AlNd₂O₃N (space group I4mm, #107); DFT-r2SCAN; density ρ 7.27 g/cm³; E_compound − E_competing phases 23 meV atom⁻¹ [experiment: density = 7.05 g/cm³ (tetragonal, experimental, not X-ray)]
orthorhombic Cu₂GeSe₃; DFT-HSE06; computed band gap 0.11 eV [experiment: band gap = 0.8 eV]
AlBe₂Cu₂Zr (space group Cmmm, #65); DFT-r2SCAN; ΔEf -0.29 eV/atom
CsPt2AuSe4 (space group Cmmm); r²SCAN+rVV10; magnetic moment 0.00 μB per atom